HSE06 hybrid DFT run on paramontroseite vanadium(IV) oxide finished: calculated energy gap = 2.4 eV [experiment: VO2 (monoclinic, P21/c): band gap = 0.7 eV (low-temperature semiconducting phase)]
HSE06 hybrid DFT run on Gd3RuO7 in Cmc21 finished: calculated energy gap = 2.3 eV
r²SCAN+rVV10 run on TeSe in P3121 finished: calculated energy gap = 0.6 eV [experiment: Se0.5Te0.5 (alloy, P3121): optical gap = 0.75 eV (approximate, nominal composition, optical absorption)]
r²SCANh run on half-Heusler ZrPdSn finished: calculated energy gap = 0.9 eV
r2SCAN meta-GGA run on cobalt diarsenide in P21/c finished: calculated energy gap = 0.2 eV [experiment: band gap = 0.35 eV (thermal gap, approximate)]
HSE06 hybrid DFT run on YRhTe in F-43m finished: calculated energy gap = 0.9 eV
r2SCAN meta-GGA run on Sr2Rh in Fm-3m finished: calculated energy gap = 0.0 eV
HSE06 hybrid DFT run on Bi2InSe4I in Cmcm finished: calculated energy gap = 1.8 eV
r2SCAN meta-GGA run on Y3Ru2Cd in P4/mmm finished: calculated energy gap = 0.0 eV
r2SCAN meta-GGA run on Sr3B2N4 in Pm-3m finished: calculated energy gap = 2.4 eV
HSE06 hybrid DFT run on bismuth magnesium titanate in R3 finished: calculated energy gap = 4.0 eV
HSE06 hybrid DFT run on C2H7B7P2ICl in P21/c finished: calculated energy gap = 4.3 eV
HSE06 hybrid DFT run on Rb4HgS3 in Cc finished: calculated energy gap = 2.7 eV
HSE06 hybrid DFT run on Hg2CdTe2S in Cmc21 finished: calculated energy gap = 0.7 eV
r²SCAN+U run on ordered Mg0.5Cd0.5Fe2O4 in F-43m finished: calculated energy gap = 2.0 eV
HSE06+D3 run on P4O7Se in P-1 finished: calculated energy gap = 4.7 eV
r2SCAN meta-GGA run on Sr2Sc2O5 in Ima2 finished: calculated energy gap = 3.7 eV
HSE06 hybrid DFT run on zinc dicyanoaurate(I) in C2/c finished: calculated energy gap = 3.2 eV
GW (G0W0 from r²SCAN) run on CsK2Sb in Fm-3m, start: r²SCAN finished: calculated energy gap = 2.2 eV [experiment: band gap = 1.0 eV]
r2SCAN meta-GGA run on Pt2HfSi in Pnma finished: calculated energy gap = 0.0 eV
r²SCAN+U run on Sr(VO)2(PO4)2 in Fdd2 finished: calculated energy gap = 1.6 eV
r²SCAN+rVV10 run on In2Te in Pnma finished: calculated energy gap = 0.0 eV
G0W0 with spin-orbit coupling run on HgZn2Te3 in Cc finished: calculated energy gap = 1.3 eV
r2SCAN meta-GGA run on TiFeCoGe in F-43m finished: calculated energy gap = 0.0 eV
HSE06 hybrid DFT run on GaTiTaO6 in P42nm finished: calculated energy gap = 3.5 eV
r²SCAN+U run on Mg3Ni3MnO8 in C2/m finished: calculated energy gap = 2.2 eV
r2SCAN meta-GGA run on Mg2Pt3O8 in P63mc finished: calculated energy gap = 1.5 eV
r2SCAN meta-GGA run on Mg2Al in P63/mmc finished: calculated energy gap = 0.0 eV
r²SCAN+U run on La2NiRhO6 in P21/c finished: calculated energy gap = 0.3 eV
DD-RSH-CAM with spin-orbit coupling run on In3GaO6 in R-3 finished: calculated energy gap = 4.1 eV
GW (G0W0 from HSE06) run on diboron trioxide-II finished: calculated energy gap = 12.5 eV [experiment: B2O3 (amorphous): optical gap = 7.2 eV (UV absorption edge)]
r²SCAN+U run on Li2Mn3Si2O8 in P1 finished: calculated energy gap = 2.8 eV